Formula  Space group  System  Functional  Remark  Result  observed
Mn3Al  I4/mmm  -  DFT (r2SCAN)  -  net magnetic moment μ 0.51 μB/atom  -
CsTlCrGeBr6  I4/m  -  r2SCAN+rVV10  the magnetic order is undecided  highest magnetic moment on any atom 3.58 Bohr magnetons; net magnetization 0.15 T; energy change from FM to the most stable non-FM ordering 0.0 meV per magnetic atom  -
CuS  P-3m1  -  r2SCAN+rVV10  -  enthalpy of formation -0.29 eV/atom  CuS (P63/mmc): formation enthalpy = -53.1 kJ/mol (298 K)
FeRuSi  Pnma  -  DFT (PBEsol)  -  enthalpy of formation -0.42 eV/atom  -
MnRhZrO5  Pbam  -  r2SCAN+U  -  enthalpy of formation -2.26 eV/atom  -
HfZn3  Cmcm  -  DFT (r2SCAN)  -  net magnetic moment μ 0.00 μB/atom  -
BiNi3O6  R-3  -  r2SCAN+U+rVV10  -  V/N 10.6 A^3/atom  -
NiZr2O5  P-1  -  r2SCAN+U  -  enthalpy of formation -3.15 eV/atom  -
Sb2Si3S6  I-43m  -  r2SCAN+rVV10  -  bulk elastic modulus 33 GPa  -
Gd2CrNiSi4  Pmmn  (011) facet  DFT (r2SCAN)  -  specific surface energy 1.50 J m-2  -
K8Os3Nb5O24  I4/mmm  -  hybrid DFT (HSE06)  -  calculated bandgap energy 0.48 eV  -
Bi14Fe12O39  C2  -  r2SCAN+rVV10  -  stabilisation energy of non-collinear magnetic order with respect to the lowest-energy collinear order 0.0 meV per magnetic atom; energy lowering due to spin noncollinearity with the structure frozen 0.0 meV per magnetic atom; energy gain of noncoplanar order over the lowest coplanar or collinear state 0.0 meV per magnetic atom; energy gain ΔE of the lowest spin order identified, collinear or noncollinear, vs. the candidate's own order 0.0 meV per magnetic atom; net magnetic moment per magnetic atom with unconstrained spin directions 0.00 Bohr magnetons; μ₀M (noncollinearity allowed) 0.00 T  -
SrCuCrF6  P-31c  -  r2SCAN+U  -  V/N 14.5 A^3/atom  -
Ir2SiO7  P21  -  DFT (r2SCAN)  -  net magnetic moment μ 0.00 μB/atom  -
NiGe6  P21  -  DFT (r2SCAN)  -  V/N 20.1 A^3/atom  -
Ti2Mn3Ga  P63/mmc  double counting: fixed, bands: r2scan, kelvin: 600  r2SCAN+DMFT at 600 K with a fixed double counting, paramagnetic  -  gap in the paramagnetic DMFT spectral function 0.0 eV; largest PM-state long-lived site magnetic moment along one axis calculated with DMFT 0.63 Bohr magnetons; largest unscreened (instantaneous) local moment along one axis within DMFT 2.14 Bohr magnetons  -